Simulation summary

formula	space group	system	functional	remark	result
Ir interstitial in amorphous SiOCN with an H content of 11%	-	charge +3, mean over cells' lowest sites	r2SCAN meta-GGA	this method missed its lab check; the glass is a bond-switching model; charge or spin leaves the guest in some cells	shortest interatomic distance from Ir 1.99 Å
amorphous 3:2:1 indium-gallium-zinc oxide	-	Ga atom (bonded to 4 O; 3.88 Å from the defect) at an O vacancy (charge +2; the missing O was bonded to 1 In, 1 Ga and 1 Zn; nearest metals In at 2.2 Å, Ga at 2.5 Å, Zn at 2.7 Å, Zn at 2.7 Å and In at 3.5 Å)	HSE06 on r2SCAN geometries	such values missed their lab check; a learned potential made the glass	⁷¹Ga quadrupole coupling C_Q (eQV_zz/h) -11.6 MHz
adsorbate-free Ru(0001)	-	band of the rock of CH3 bonded to N (the highest in wavenumber of 3 such; one mode per cell) at the reacting site before the step NMe2* + H* → HNMe2 (earlier: HNMe2 dissociates at a bond to H), 1.0 nm² cell	r2SCAN+rVV10	not checked against measurements	IR intensity per cell from the dynamic dipole normal to the surface 3.4 km/mol
Ge(111) with a monolayer of H (one on each outermost Ge atom)	-	etch step (*Ge)GeH3 + HCl(g) → *GeH + GeH3Cl(g) (HCl breaking the last Ge-Ge back bond), 1.25 nm² cell	r2SCAN+rVV10	-	final-state length of the newly formed Ge–H bond 1.54 Å
amorphous 1:4:1 indium-gallium-zinc oxide	-	Ga atom (bonded to 5 O; 3.98 Å from the defect) at an O vacancy holding one H (charge -1; as H on metal; the missing O was bonded to 2 Ga and 1 Zn; nearest metals Ga at 1.5 Å, Ga at 1.5 Å, Zn at 2.1 Å, Zn at 3.5 Å and Zn at 3.6 Å)	r2SCAN meta-GGA	such values missed their lab check; a learned potential made the glass; metals trap two of the electrons, and in HSE06 such forms are almost never as stable as charge +1	⁷¹Ga quadrupole coupling C_Q (eQV_zz/h) -22.7 MHz; electric field gradient asymmetry parameter 0.79
gaseous CoCl2(thf)	-	name: dichloro(tetrahydrofuran)cobalt	ωB97M-V//ωB97X-D3(BJ)	not checked against measurements	IP_vert 9.48 eV; adiabatic ionization energy 9.00 eV; EA_v 1.23 eV; adiabatic electron affinity (AEA) with the anion as a loose complex of fragments 1.83 eV; vertical detachment energy of the anion (weakly bound fragments) 2.98 eV
pristine β-Si3N4(10-10)	-	etch step CCl4(g) → CCl3 (near the surface, with no covalent bond to it) + Cl (on 1 Si), with the surface's N-Si and N-Si parted (CCl4 breaking its C-Cl bond), 1.32 nm² cell	HSE06-D3(BJ)//r2SCAN+rVV10	not checked against measurements; a lower product lies off this path; its electronic state is in doubt	ΔE_rxn from isolated reactants to product -2.02 eV
wurtzite AlN	P63mc	Cr on Al's site, charge -2, spin 5/2, about C3v symmetry, nucleus: Cr with 4 N at 2.13 to 2.15 Å, part of the defect and with the most spin	DD-PBE0 on HSE06 geometries	transition-metal guests' couplings missed their lab check; the orbital term is left out, and may be large	isotropic ⁵³Cr hyperfine coupling constant 19.8 MHz; chromium-53 anisotropic hyperfine coupling T (A∥ = a_iso + 2T) -0.13 MHz
Si-N bond breaking by H2O, with assistance from H3PO4, in the water-solvated Si(NH2)3-NHSi(CH3)3 cluster model of SiCN	-	3 further explicit waters, etchant at 1 mol/L, associative path	ωB97M-V/C-PCM//B3LYP-D4	this method missed its lab check; the change with temperature is unreliable; probably overstates the barrier, as another protonated group would leave first; another of the molecules may react from a side branch more easily; rough, as its top isn't a saddle; ωB97M-V's Si-N barriers are far below those from measured etch rates	base-10 logarithm of the per-bond Eyring rate in s⁻¹ at 80 °C and an etchant concentration of 1 mol L⁻¹ 8.6; base-10 logarithm of the per-bond Eyring rate in s⁻¹ at 160 °C and an etchant concentration of 1 mol L⁻¹ 7.1
SiC	F-43m	in uniaxial strain normal to (111), lateral lattice held	r2SCAN meta-GGA	-	deformation energy ΔE at 16.5% strain in tension 346.6 meV atom⁻¹; deformation energy ΔE at 18% strain in tension 391.0 meV atom⁻¹
bare TiN(100)	-	ordered monolayer of the carboxylic acid C8H8O2 (R-COOH → RCOO* + ½ H2, R = benzyl), 3.2 molecules per nm², 2 per cell	BEEF-vdW on rev-vdW-DF2 geometries	this kind of calculation missed its lab check; such changes were mostly too negative	work function shift ΔΦ on coating 0.38 eV
Pd_i in a-SiN:H ([H] = 20 at.%)	-	charge 0, mean over cells	r2SCAN meta-GGA	not checked against measurements; the glass is a bond-switching model; the guest binds to a flaw of the glass in some cells	migration energy barrier to a distance of 10 Å, referenced to the lowest site 1.45 eV
Al(N(CH3)2)Cp adsorbed on Al/Cu-terminated θ-CuAl2(101)	-	-	rev-vdW-DF2	-	sum of net atomic Bader charges over the adsorbate 0.16 e; adsorption-induced work function shift Δφ for a surface area of 1.41 nm² per adsorbate -0.78 eV; highest harmonic wavenumber of the adsorbate 3139 cm-1
H2O* + Br* -> HBr* + OH* on Mo/Si-terminated tetragonal MoSi2 (110)	-	-	rev-vdW-DF2	not checked against measurements	ΔE of reaction with adsorbates at infinite separation 0.87 eV
wurtzite gallium(III) nitride	P63mc	Ge-F pair (Ge_{Ga}–F_{i}), charge +1, spin 1/2, about C1 symmetry, nucleus: Ga with 4 N at 1.94 to 2.00 Å, 1.94 Å from the atom with the most spin	r2SCAN on HSE06 geometries	this charge is never the stable one; the isotropic part lacks core polarization; in a test radical the isotropic part was over 25% off the all-electron value	isotropic hyperfine parameter a(⁶⁹Ga) -75.9 MHz; b(⁶⁹Ga) (axial hf term, A∥ = a + 2b) -2.26 MHz
interstitial hydrogen in amorphous indium hafnium zinc oxide (In:Hf:Zn = 3:1:2)	-	-	HSE06 (relaxed in HSE06)	a learned potential made the glass; not checked against measurements; in r2SCAN it would probably ionise first at some sites	standard deviation of the easiest single hop's barrier height over sites, for H hopping from metal to metal in charge state -1 0.30 eV; standard deviation among sites of the lowest single-hop barrier for hydrogen hopping from a metal to a hydroxyl, charge state -1 0.47 eV
amorphous In-Ga-Zn oxide (In:Ga:Zn = 3:1:1)	-	O atom (bonded to 2 In and 1 Ga; to 3 In and 1 Ga without the defect; 2.59 Å from the defect) at an O vacancy with one H 3.6 Å away (charge -1; as H on metal; the missing O was bonded to 3 In; the metals nearest to the vacant site are Ga at 1.7 Å, In at 1.7 Å, In at 2.3 Å, In at 3.1 Å and In at 3.1 Å)	r2SCAN meta-GGA	not checked against measurements; a learned potential made the glass; it may ionize in a larger cell; metals trap two of the electrons, and in HSE06 such forms are almost never as stable as charge +1; without the cell's charged background, about 0.2 eV higher per unit of positive charge; with the core hole its sign may differ	initial-state oxygen 1s core-electron binding energy minus its mean value in the film without defects 0.13 eV; O 1s binding energy shift in the initial-state approximation, relative to the same atom without the defect -0.23 eV
BN	F-43m	interstitial B, charge 0, C2v symmetry, local vibrational mode: the highest of 3, mainly a stretch of N-B	r2SCAN meta-GGA	-	¹¹B→¹⁰B isotope shift of the harmonic frequency for the defect's B atom 48.4 cm-1; harmonic ¹⁴N → ¹⁵N isotope shift for an N atom 1.27 Å from the defect B atom -26.8 cm-1
MgZn3Se4	P-43m	Ge on Mg's site, an ordered alloy	r2SCAN meta-GGA	-	unpaired electron number in the q = +2 state 0.0; unpaired electron number in the q = +1 state 1; unpaired electron number in the q = 0 state 0.0; m_loc(Ge), q = +1, PAW-sphere projection 0.17 μ_B
adsorbate-free Nb(110)	-	reaction WF6 → WF5* + F* (dissociative adsorption), 1.23 nm² cell	r2SCAN+rVV10	not checked against measurements; other bonds change too	energy of reaction, from isolated reactants to product -5.48 eV
bare m-HfO2(001) surface	-	Cl atom (in AlCl2; bonded to Al, and to Hf of the surface) of reacted AlCl3 (split into AlCl2 (on Hf and O) and Cl (on Hf)), coverage 0.95 per nm²	HSE06 ΔSCF on r2SCAN+rVV10 geometries	its lab check passed, but had no case like this; the surface is metastable, as it has a lower form; other products may be lower	Cl 2p3/2 core-level binding energy (CLBE, from the surface's pre-adsorption vacuum level, aligned to one measured peak) 204.39 eV
beta-Ga2O3	C2/m	Al on Ga's site next to Fe on Ga's site, charge +1, spin 2, on the Ga site with 6 O at a mean 2.00 Å and the Ga site with 6 O at a mean 2.00 Å, about C1 symmetry, nucleus: Fe with 6 O at 1.86 to 2.18 Å, part of the defect and with the most spin	PBEsol on HSE06 geometries	transition-metal guests' couplings missed their lab check; the ground state is unsure; the orbital term is left out, and may be large	⁵⁷Fe isotropic HFC constant -13.8 MHz; axial component T of the ⁵⁷Fe hyperfine tensor (A∥ = a_iso + 2T) 4.08 MHz
amorphous form of InGaZnO4	-	O atom (bonded to 1 Ga and 3 Zn; 3.40 Å from the defect) at an O vacancy holding one H (charge -1; as H on metal; the missing O was bonded to 3 In and 1 Zn; nearest metals In at 2.1 Å, In at 2.1 Å, In at 2.4 Å, Zn at 2.4 Å and Zn at 3.0 Å)	r2SCAN meta-GGA	not checked against measurements; a learned potential made the glass; it may ionize in a larger cell; metals trap two of the electrons, and in HSE06 such forms are almost never as stable as charge +1; without the cell's charged background, about 0.2 eV higher per unit of positive charge; with the core hole its sign may differ	initial-state oxygen 1s core-electron binding energy minus its mean value in the film without defects 0.46 eV; O 1s binding energy shift in the initial-state approximation, relative to the same atom without the defect 0.02 eV
Hf0.5Zr0.5O2 (polar orthorhombic Pca2₁) doped with Mg on 6.25% of the cation sublattice and charge-balanced by vacancies on 3.12% of O sites	-	(111) film at +2% biaxial strain, one quasi-random Hf15Zr15Mg2O62 cell, uniform polarization reversal with the polar and spacer layers swapping roles	r2SCAN+rVV10	-	cell volume per cation at the saddle point 34.03 Å³; calculated VBM–CBM gap (at the transition state) 4.2 eV
HfB2	P6/mmm	W migration by the vacancy mechanism, on Hf's site, paired with a vacancy of Hf	PBEsol on r2SCAN geometries	not checked against measurements; may not be converged with the cell's size	solute–vacancy binding energy (positive = attractive) 0.65 eV
IrAl3	P63/mmc	freestanding 0.85-nm-thick (11-20)-oriented thin film, 4 atomic layers	r2SCAN meta-GGA	not checked against measurements	excess energy with respect to bulk at 0 K 0.316 eV atom⁻¹; energy relative to bulk, normalised to the nominal surface area (T = 0 K) 1.42 J/m²
diamond(111) surface, elsewhere covered by H	-	reaction PH2* → PH* + H* (decomposition of an adsorbed fragment; the group's H moves to a surface C atom that is two bonds from its site) at two neighbouring top atoms (C-PH2 and bare C), 0.88 nm² cell	rev-vdW-DF2//r2SCAN+rVV10	r2SCAN+rVV10 missed its lab check on barriers	activation energy 0.21 eV; reverse activation energy 1.02 eV
a-InZnO (In:Zn = 1:5)	-	In atom (bonded to 5 O; 3.15 Å from the defect) at interstitial H (charge -1; as H on metal; nearest metals Zn at 1.6 Å, In at 1.9 Å, Zn at 2.2 Å, Zn at 3.1 Å and In at 3.2 Å)	r2SCAN meta-GGA	such values missed their lab check, which had only other elements; a learned potential made the glass; usually not the lowest form at this charge; includes a lasting rearrangement of the glass	¹¹⁵In C_Q -170 MHz; electric field gradient asymmetry parameter 0.34
chlorine-passivated Si0.5Ge0.5(100)-2×1 surface with a single Cl bonded to every dimer atom	-	etch step (*Ge)2SiCl2 + Cl2(g) → (*Ge)SiCl3 + *GeCl (Cl2 breaking the Si-Ge back bond; once the site has reacted with 1 Cl2), at the Si that starts bonded to Cl at 2.03, Cl at 2.09, Ge at 2.37 and Ge at 2.43 Å, whose 2.43 Å bond breaks, 1.22 nm² cell	HSE06-D3(BJ)//r2SCAN+rVV10 with a ωB97M-V cluster correction	not checked against measurements; includes the strain of a crowded layer; one random arrangement of the alloy	binding energy of the reactant to the surface (negative if bound) -0.23 eV; ΔE_rxn from isolated reactants to product -2.27 eV
Si(100)-(2×1):H,NH2 with one of each on every dimer and all NH2 along the same edge of the row	-	Si atom (bonded to 4 Cl, and to N of the surface) of intact adsorbed SiCl4, coverage 0.85 per nm²	r2SCAN ΔSCF on r2SCAN+rVV10 geometries	not checked against measurements; less sure, as electrons probably drifted into a level that the hole pulls down	shift in Si 2p3/2 core ionisation energy relative to silicon attached to 4 Cl in SiCl4 gas -2.65 eV; final-state contribution to the Si 2p3/2 core-level shift relative to Si bonded to 4 Cl in gas-phase SiCl4 -1.73 eV
sulfur diffusion along the Σ5 (310)[001] symmetric tilt grain boundary in fcc rhodium	-	-	r2SCAN meta-GGA	this method missed its lab check	relative energy of substitutional S, referenced to the most stable S state there 0.41 eV; energy of the S–vacancy complex on Rh sites above the most stable S configuration there 0.95 eV; relative energy of the S interstitial or interstitialcy, referenced to the most stable S state there 0.00 eV
amorphous In-Ga oxide (In:Ga = 1:2)	-	In atom (bonded to 5 O; 3.69 Å from the defect) at interstitial H (charge +1; as a hydroxyl; nearest metals Ga at 2.4 Å, Ga at 2.5 Å, In at 3.0 Å, Ga at 3.2 Å and Ga at 3.3 Å)	r2SCAN meta-GGA	such values missed their lab check, which had only other elements; a learned potential made the glass; includes a lasting rearrangement of the glass	¹¹⁵In C_Q -206 MHz; electric field gradient asymmetry parameter 0.84